* the reaction SiN(CH3)2* → N(CH3)2* + Si* on Si-terminated TiSi(210) (axes b < c < a): optB88-vdW//rev-vdW-DF2 (remark: not checked against measurements) reaction energy relative to isolated adsorbed species, without coadsorbate interactions 0.39 eV
* low-density a-InGaZnO$_4$ model with ρ = 5.24 g·cm⁻³, O atom (bonded to 3 In; to 4 In without the defect; 3.53 Å from the defect) at interstitial H (charge -1; as a hydroxyl; nearest metals Zn at 2.4 Å, Zn at 2.4 Å, Ga at 2.6 Å, In at 2.9 Å and In at 3.5 Å): r2SCAN meta-GGA (remark: not checked against measurements; a learned potential made the glass; it may ionize in a larger cell; metals trap two of the electrons, and in HSE06 such forms are almost never as stable as charge +1; without the cell's charged background, about 0.2 eV higher per unit of positive charge; with the core hole its sign may differ) O 1s XPS binding energy shift (initial-state approximation) referenced to the mean of all O sites in the defect-free film -0.25 eV, initial-state oxygen 1s core-electron binding energy minus that of the same atom without the defect -0.58 eV
* perovskite SrTiO$_3$ with 1 Ti replaced by Zn and 2 Sr by La in a supercell of 4 formula units, lowest-energy configuration found, zero stress, space group P1: r2SCAN+rVV10 (remark: not checked against measurements) computed VBM–CBM gap 2.06 eV
* Hf(MeCp)2Me(OMe) adsorbed on amorphous SiO2 with 4.1 OH per nm², coverage 0.69 per nm², intact: r2SCAN+rVV10 (remark: one small patch, and a learned potential made the glass; the surface is metastable, as it has a lower form) net atoms-in-molecules (Bader) charge on the adsorbate 0.10 e, adsorption-induced change in vacuum level, ΔE$_{vac}$ -0.42 eV
* Ru(CH2CHCHCH) adsorbed on Ru(10-11): RPBE//rev-vdW-DF2 (remark: the same calculation in rev-vdW-DF2 missed its lab check) formation energy with Ru(s), CH$_4$(g) and H$_2$(g) as reference states 4.68 eV
* bare wurtzite ZnO(10-10), ordered monolayer of the phosphonic acid C7H9O3P (R-PO(OH)2 → RPO3H* + H*, R = benzyl, H* on a surface anion), 3.98 molecules/nm², 2 per cell: BEEF-vdW on rev-vdW-DF2 geometries (remark: this kind of calculation missed its lab check; such changes were mostly too negative; protons moved, so the layer isn't quite the equation's product) ΔWF upon coating (vacuum-level offset, band bending not included) 0.11 eV
* loss of one N atom from adsorbed NBN to the Ir(211) surface, leaving BN* and N*: optB88-vdW//rev-vdW-DF2 (remark: not checked against measurements) reaction energy relative to isolated adsorbed species, without coadsorbate interactions -1.03 eV
* alpha-GaN, Fe dopant on a Ga site, charge 0, spin 5/2, about C3v symmetry, nucleus: Ga with 4 N at 1.95 to 1.96 Å, 5.19 Å from the atom with the most spin: HSE06 hybrid DFT (remark: the isotropic part lacks core polarization) smallest-magnitude principal value of the ⁶⁹Ga hyperfine tensor -0.43 MHz, gallium-69 hyperfine parameter along the principal axis of second-strongest coupling -0.83 MHz, gallium-69 hyperfine parameter along the principal axis of strongest coupling -0.83 MHz
* the gas-phase reaction [InH2Br]2 → 2 InH2Br: PBE0-D3(BJ) (remark: not checked against measurements) dissociation enthalpy at 298 K 119.9 kJ mol⁻¹, ΔrS(298 K, 1 bar) 157 J/(mol K)
* octafluorocyclobutane adsorbed on bare Si(100), with buckled dimers (p(2×2)), molecular adsorption, coverage 0.85 nm⁻²: r2SCAN+rVV10 (remark: at best metastable, as a reacted form is lower in r2SCAN+rVV10) net atoms-in-molecules (Bader) charge on the adsorbate -0.08 e, adsorption-induced change in vacuum level, ΔE$_{vac}$ -0.11 eV
* Ga$_2$O$_3$ in the amorphous phase, O atom (bonded to 3 Ga; 3.50 Å from the defect) at interstitial H (charge -1; as a hydroxyl; nearest metals Ga at 2.5 Å, Ga at 2.6 Å, Ga at 2.6 Å, Ga at 2.7 Å and Ga at 3.0 Å): r2SCAN meta-GGA (remark: such values missed their lab check; a learned potential made the glass; metals trap two of the electrons, and in HSE06 such forms are almost never as stable as charge +1) C_Q(¹⁷O) 5.16 MHz, electric field gradient asymmetry parameter 0.39
* amorphous phase of In-Ga-Zn-O with 3:1:2 cation stoichiometry, O atom (neighbours Ga at 1.89 Å (which has 4 O), Ga at 1.90 Å (3 O), Zn at 2.05 Å (4 O), Zn at 2.37 Å (4 O); 2.36 Å from the defect) at an O vacancy (charge 0; the missing O was bonded to 1 In, 1 Ga and 2 Zn; nearest metals Ga at 1.7 Å, In at 1.9 Å, Zn at 2.4 Å, Zn at 2.9 Å and Zn at 2.9 Å): LAK with a full core hole on r2SCAN geometries (remark: such values missed their lab check; a learned potential made the glass; includes a lasting rearrangement of the glass) shift in the O K-edge absorption threshold with respect to the same atom without the defect 0.02 eV, O K-edge absorption centroid shift relative to the same atom without the defect -0.30 eV
* monoclinic As2Se3 (P21/c), Zn on As's site, on the 4e site with 3 Se neighbours at a mean 2.42 Å: r2SCAN+rVV10 with HSE06 band edges (remark: a charge may not be stable; this method missed its lab check) (3+/1+) charge transition level above the VBM 0.19 eV, (3+/1+) charge transition level below the CBM 1.81 eV, (1+/1-) charge transition level above the VBM 0.45 eV, (1+/1-) charge transition level below the CBM 1.55 eV
* fluorinated anatase TiO$_2$(101), with 10.3 F per nm², reaction Ti(CH3)* + 3 F* → Ti vacancy + TiF3(CH3)(g) at a top Ti atom (originally bonded to 4 O and 2 F), A = 1.16 nm² per surface cell: rev-vdW-DF2//r2SCAN+rVV10 (remark: not checked against measurements; a state may be metastable) ΔE$_{des}$ of the etch product 2.96 eV
* monoclinic ZrO$_2$, space group P21/c, doped with magnesium (3.12% of cation sites) and containing 1.56% compensating oxygen vacancies, unstressed, disorder represented by a single Zr$_{31}$MgO$_{63}$ quasirandom cell: DFT-LDA (remark: not checked against measurements) pseudocubic short-axis length 5.093 angstrom, intermediate-length cell edge in the pseudocubic setting 5.164 angstrom, long-axis lattice parameter of the pseudocubic cell 5.248 angstrom
* carbon adatom on free-standing single-layer 1T-SnS$_2$: HSE06 hybrid DFT (remark: depends on the cell's size; the same atoms are lower as another defect; such values missed their lab check) (1-/2-) charge transition level above the VBM 3.18 eV, (1-/2-) charge transition level below the CBM -0.65 eV, absolute (-1/-2) transition level (vacuum level = 0) -4.27 eV